Simulation summary

Compound  Space group  Method  Result
Na2FeO3  C2  HSE06  formation energy per atom -1.48 eV per atom
tetragonal Fe1 Mn1 Se2  P-4m2, No. 115  r2SCAN  formation energy per atom -0.42 eV per atom
tetragonal Ag1 Ba1 Sb1  P4/nmm, No. 129  r2SCAN+rVV10  magnetic moment 0.00 μB per atom
rhombohedral Co1 Mn3 O8 Rb1  R-3m, No. 166  r2SCAN+rVV10  atomic volume 14.3 A^3/atom
hexagonal Na1 Nb1 O2  P6_3/mmc, No. 194  HSE06  calculated VBM–CBM gap 2.30 eV
rhombohedral Cl6 Cr1 Cu2 Na1  R-3, No. 148  PBE  largest atom-resolved magnetic moment 2.74 μB; magnetic polarization J 0.15 T; E(lowest non-FM order) − E(FM) 0.0 meV per magnetic atom
rhombohedral F6 Fe1 K3  R-3, No. 148  r2SCAN+U  mass per unit volume 2.87 g cm⁻³; E_compound − E_competing phases 6 meV per atom
tetragonal Bi2 Cs2 Li1 Y1  P-4m2, No. 115  r2SCAN+rVV10  atomic volume 39.7 A^3/atom